Calculated properties

hydroxylated cubic bixbyite In2O3(111) (3.4 bridging OH/nm²), surface In atom (bonded to 5 O, and to N of the adsorbate; 1.1 Å below the adsorbate-free surface's top heavy atom) beside the adsorbed product of the step O-Sn(NMe2)3* + H2O → O-Sn(NMe2)2(OH)* + HNMe2 (earlier: Sn(NMe2)4 binds at O-H and loses NMe2 as HNMe2), adsorbate coverage of 0.56 per nm²
functional: r²SCAN ΔSCF on r²SCAN+rVV10 geometries
remark: its lab check passed, but had no case like this; the product may have lower forms
indium 3d5/2 core-electron binding energy shift (ΔCEBE) from the same level in the substrate: 0.09 eV
initial-state In 3d5/2 chemical shift referenced to the substrate signal: 0.08 eV
ΔBE_final(In 3d5/2) vs. substrate peak: 0.01 eV

clean InP(110), surface In atom (bonded to 3 P, and to N of the adsorbate; 0.1 Å below the adsorbate-free surface's top heavy atom) beside the adsorbed product of the step Ti(NMe2)4 → Ti(NMe2)3* + NMe2*, adsorbate coverage of 0.68 per nm²
functional: PBEsol ΔSCF on r²SCAN+rVV10 geometries
remark: its lab check passed, but had no case like this; the product may have lower forms
indium 3d5/2 core-electron binding energy shift (ΔCEBE) from the same level in the substrate: -0.27 eV